When In₂TeSe in R3m, no. 160 is calculated with PBE+D3(BJ), the Voigt–Reuss–Hill shear modulus is 13.51 GPa, the polycrystalline Young's modulus (Hill) is 34.42 GPa, the elastic stiffness coefficient c11 is 56.29 GPa, the elastic stiffness coefficient c12 is 17.85 GPa, the elastic stiffness coefficient c13 is 13.98 GPa and the elastic stiffness coefficient c33 is 33.13 GPa. Measurements on MgO (Fm-3m) find a shear modulus of 128 GPa and a Young's modulus of 332 GPa (polycrystal). When wurtzite MgO is calculated with PBEsol, the Voigt–Reuss–Hill shear modulus is 41.08 GPa, the polycrystalline Young's modulus (Hill) is 110.0 GPa, the elastic stiffness coefficient c11 is 195.3 GPa, the elastic stiffness coefficient c12 is 104.2 GPa and the elastic stiffness coefficient c13 is 99.87 GPa. When Al₃PAs₂ in Imm2, no. 44 is calculated with GFN1-xTB (tight binding), the Voigt–Reuss–Hill shear modulus is 31.73 GPa, the polycrystalline Young's modulus (Hill) is 82.45 GPa, the Poisson's ratio ν_H in the Hill approximation is 0.299, the empirical-model Hv is 4.792 GPa, the longitudinal wave speed c_L in a polycrystal is 5.732 km/s and the S-wave velocity of the polycrystalline material is 3.069 km/s. We ran PET-MAD-S 1.6 (machine-learned potential) on ScTiH₄ in R3̄m, no. 166 and found that its Voigt–Reuss–Hill shear modulus is 64.99 GPa, its polycrystalline Young's modulus (Hill) is 162.4 GPa, its elastic stiffness coefficient c11 is 202.9 GPa, its elastic stiffness coefficient c12 is 62.60 GPa, its elastic stiffness coefficient c13 is 59.19 GPa and its elastic stiffness coefficient c33 is 206.3 GPa. When SiGe in P6₃/mmc, no. 194 is calculated with PET-MAD-S 1.6 (machine-learned potential), the Voigt–Reuss–Hill shear modulus is 32.68 GPa, the polycrystalline Young's modulus (Hill) is 86.79 GPa and the relative energy E_rel (reference: Pmma structure) is 491.0 meV/atom. We ran PET-OMat-S (machine-learned potential) on PdNiGe in P3m1, no. 156 and found that its Voigt–Reuss–Hill shear modulus is 19.34 GPa, its polycrystalline Young's modulus (Hill) is 54.76 GPa, its elastic stiffness coefficient c11 is 209.2 GPa, its elastic stiffness coefficient c12 is 168.4 GPa, its elastic stiffness coefficient c13 is 111.1 GPa and its elastic stiffness coefficient c33 is 85.90 GPa. When Ni₄GeSi₃ in P2₁/m, no. 11 is calculated with SevenNet-0 (machine-learned potential), the Voigt–Reuss–Hill shear modulus is 35.79 GPa, the polycrystalline Young's modulus (Hill) is 99.73 GPa, the Poisson's ratio ν_H in the Hill approximation is 0.393, the longitudinal wave speed c_L in a polycrystal is 5.601 km/s, the S-wave velocity of the polycrystalline material is 2.350 km/s and the Θ_D (elastic) is 340.6 K. When GeBi2Sb2Te7 in P-3m1 is calculated with rVV10, the Voigt–Reuss–Hill shear modulus is 22.09 GPa, the polycrystalline Young's modulus (Hill) is 55.02 GPa, the elastic stiffness coefficient c11 is 72.69 GPa, the elastic stiffness coefficient c12 is 18.25 GPa and the elastic stiffness coefficient c13 is 24.88 GPa. We ran PBE on BAlP₂ in P3m1, no. 156 and found that its Voigt–Reuss–Hill shear modulus is 71.39 GPa, its polycrystalline Young's modulus (Hill) is 173.9 GPa, its elastic stiffness coefficient c11 is 193.0 GPa, its elastic stiffness coefficient c12 is 45.46 GPa and its elastic stiffness coefficient c13 is 42.52 GPa. When Na₄AuBiS₄ in C2/m, no. 12 is calculated with PET-MAD-S 1.6 (machine-learned potential), the Voigt–Reuss–Hill shear modulus is 9.67 GPa and the polycrystalline Young's modulus (Hill) is 26.36 GPa. We ran PBEsol on Sr₂HfPbO₆ in P4/mmm, no. 123 and found that its Voigt–Reuss–Hill shear modulus is 80.62 GPa, its polycrystalline Young's modulus (Hill) is 205.1 GPa, its elastic stiffness coefficient c11 is 305.3 GPa, its elastic stiffness coefficient c12 is 71.83 GPa and its elastic stiffness coefficient c13 is 73.90 GPa. When Co₆Al₂C in P4/mmm, no. 123 is calculated with MACE-MPA-0 (machine-learned potential), the Voigt–Reuss–Hill shear modulus is 87.94 GPa, the polycrystalline Young's modulus (Hill) is 230.3 GPa, the elastic stiffness coefficient c11 is 343.0 GPa, the elastic stiffness coefficient c12 is 102.8 GPa, the elastic stiffness coefficient c13 is 167.3 GPa and the elastic stiffness coefficient c33 is 254.0 GPa.